Computed values

HSEsol predicts that a sheet of ZrTiSn2S8 (+1.5% biaxial strain in its plane) has a calculated lowest direct band-gap energy E_dir of 1.835 eV. LDA predicts that S6Sn2Zr in P-3m1 has a calculated lowest direct band-gap energy E_dir of 1.349 eV. PBEsol gives Zr3SiO8 in Immm a calculated lowest direct band-gap energy E_dir of 2.476 eV. PBEsol predicts that BaSrZrTiO6 in Pmm2 (-1.6% uniaxial strain along [001]) has a calculated lowest direct band-gap energy E_dir of 2.353 eV. GFN1-xTB (tight binding) predicts that GeSi2N4 in Cc (-1.6% uniaxial strain along [010]) has a calculated lowest direct band-gap energy E_dir of 3.780 eV. LDA gives ordered In0.4Al0.6N in R3m (biaxially strained by +1% in the (0001) plane) a calculated lowest direct band-gap energy E_dir of 1.097 eV. GLLB-SC predicts that orthorhombic Se2Si ((100) in-plane biaxial strain of +3%, no out-of-plane cell relaxation) has a calculated lowest direct band-gap energy E_dir of 3.738 eV. HSE06 gives AlIn4N6Sc in P3m1 (at 10 GPa) a calculated lowest direct band-gap energy E_dir of 1.932 eV. HSE06@PBE gives AgH8Li2N4Na in C2 (under uniaxial strain of +3.6% in the [001] direction, other dimensions fixed) a calculated lowest direct band-gap energy E_dir of 4.102 eV. PBEsol+D3(BJ) predicts that AlGaInN3 in P3m1 has a calculated lowest direct band-gap energy E_dir of 0.795 eV. GW (G0W0 from PBEsol) predicts that ordered Hf0.5Zr0.5O2 in Pmmn has a calculated lowest direct band-gap energy E_dir of 5.972 eV. PBEsol gives ordered Si0.5Ge0.5 in P3m1 a calculated lowest direct band-gap energy E_dir of 0.366 eV. HSE06 predicts that PbTiO3 in R3m has a calculated lowest direct band-gap energy E_dir of 3.671 eV. r²SCAN gives Hf2O8SiZr in R3m a calculated lowest direct band-gap energy E_dir of 2.920 eV. PBE0 predicts that ordered Ba0.5Sr0.5Hf0.5Ti0.5O3 in Cm (+2% axial strain in the [001] direction) has a calculated lowest direct band-gap energy E_dir of 4.690 eV. PBE0@PBE gives AsF6Li in R-3 (-1% axial strain in the [11-20] direction) a calculated lowest direct band-gap energy E_dir of 8.380 eV.